niobium tungsten sulfide NbW₃S₈, isolated sheet, uniaxial Δa/a_0 = -1.2%, with a the shortest lattice vector; DFT-PBEsol; near-Fermi-level density of states (DOS, window half-width ≈ 0.2 eV): 0.328 states/eV per atom; strain-induced change in total energy: 2.067 meV atom⁻¹; 2D uniaxial stress σ (positive in tension): -1.679 N/m
HfSiTe, isolated sheet, biaxially strained in plane by +0.5%; BLYP (remark: doubtful); near-Fermi-level density of states (DOS, window half-width ≈ 0.2 eV): 0.304 states/eV per atom
W2In2BC in Amm2; DFT-PBEsol; near-Fermi-level density of states (DOS, window half-width ≈ 0.2 eV): 0.468 states/eV per atom
CsCl-type RuSi in Pm-3m; SCAN; near-Fermi-level density of states (DOS, window half-width ≈ 0.2 eV): 0.111 states/eV per atom
titanium selenide TiSe₂ in P-3m1, fixed SnSe₂ cell; TPSS (remark: doubtful); near-Fermi-level density of states (DOS, window half-width ≈ 0.2 eV): 0.246 states/eV per atom
La₂NiSiTe₆ in P4/mmm, at a pressure of 5 GPa; DFT-PBEsol; near-Fermi-level density of states (DOS, window half-width ≈ 0.2 eV): 0.517 states/eV per atom
PtCu3 in Pm-3m, on the lattice of PtNi3; LDA (VWN); near-Fermi-level density of states (DOS, window half-width ≈ 0.2 eV): 0.437 states/eV per atom
InSbSe2 in P3m1, on the lattice of AuSbSe2; DFT-PBE; near-Fermi-level density of states (DOS, window half-width ≈ 0.2 eV): 0.956 states/eV per atom; average Fermi velocity: 2.828 10⁵ m/s
Ti3TaSi4 in Pmmm; DFT-PBEsol; near-Fermi-level density of states (DOS, window half-width ≈ 0.2 eV): 0.570 states/eV per atom
GdLaRu4Si4 in Cmmm, -0.5% biaxial strain in the (010) plane; DFT-r2SCAN; near-Fermi-level density of states (DOS, window half-width ≈ 0.2 eV): 0.480 states/eV per atom; spin polarization near the Fermi level: -2.76 %; highest spin moment of any atom: 6.826 μB
tantalum manganese boride TaMn₂B₆ in P6/mmm; revTPSS; near-Fermi-level density of states (DOS, window half-width ≈ 0.2 eV): 0.294 states/eV per atom; spin polarization near the Fermi level: -18.32 %; highest spin moment of any atom: 1.786 μB
TaN in P63/mmc, on the lattice of MoN; optB86b-vdW; near-Fermi-level density of states (DOS, window half-width ≈ 0.2 eV): 0.265 states/eV per atom; average Fermi velocity: 4.912 10⁵ m/s